Computed values

We ran a mean-field microkinetic model on optB88-vdW//rev-vdW-DF2 (worse than guessing on published processes) on thermal ALD of CuAl on Al/Cu-terminated η2-CuAl(001) (axes b < c < a) from Cu(P(CH3)3)Cp, then AlI3, then H2 (doses: 10 Pa for 2 s then 100 Pa for 10 s then 100 Pa for 10 s, with 5 s purges) (remark: this model missed its lab check; the precursor already loosens a ligand as it lands; the model has no sink for the precursor's carbon, so any that stays limits growth; self-limited growth, off the film's composition, with solid C favoured) and found that its net Al deposition per ALD cycle at 300 °C is 0.00 atoms/nm², its net Cu deposition per ALD cycle at 300 °C is 0.59 atoms/nm², its net Al deposition per ALD cycle at 400 °C is 0.00 atoms/nm² and its net Cu deposition per ALD cycle at 400 °C is 2.6 atoms/nm².
We ran r2SCAN-D4/SMD//B3LYP-D4 on the SiH2(OH)-GeH3 + OH⁻ + N(CH3)4⁺ reaction (aqueous, Si-Ge cleavage, SiGe cluster model) (extra explicit H2O: 3, etchant: 1 mol/L, preassociated, mechanism: associative) (remark: this method missed its lab check; the change with temperature is unreliable; ωB97M-V's barriers for Ge and SiGe are far above those from measured etch rates) and found that its decadic logarithm of the Eyring–Polanyi rate per bond in s⁻¹ at 80 °C with the pre-formed etchant complex at 1 mol dm⁻³ is 4.9.
When a Zn atom (bonded to 4 O; 2.55 Å from the defect) at an O vacancy with one H 2.2 Å away (charge -1; as H on metal; the missing O was bonded to 1 In, 1 Ga and 1 Zn; the metals nearest to the vacant site are In at 1.6 Å, Ga at 1.7 Å, Zn at 2.5 Å, Zn at 2.7 Å and Ga at 3.7 Å) in InGaZnO4 in the amorphous state is calculated with r2SCAN (remark: not checked against measurements; a learned potential made the glass; metals trap two of the electrons, and in HSE06 such forms are almost never as stable as charge +1; without the cell's charged background, about 0.2 eV higher per unit of positive charge; with the core hole its sign may differ), the initial-state contribution to the Zn 1s binding energy shift from the average over Zn atoms in the defect-free film is 0.31 eV and the initial-state Zn 1s core-level binding energy shift relative to the same atom in the defect-free structure is 0.52 eV.
When the band of the bend of OH bonded to two Hf (the 2nd highest in wavenumber of 6 such; 2 modes per cell) on amorphous HfO2 with 6.7 OH/nm² (1.2 nm² surface cell) is calculated with r2SCAN+rVV10 (remark: such values missed their lab check in r2SCAN+rVV10; one small patch, and a learned potential made the glass), the intensity-weighted average harmonic wavenumber is 935 cm-1 and the harmonic wavenumber ν̃ of the deuterated analogue (D instead of H) is 690 cm-1.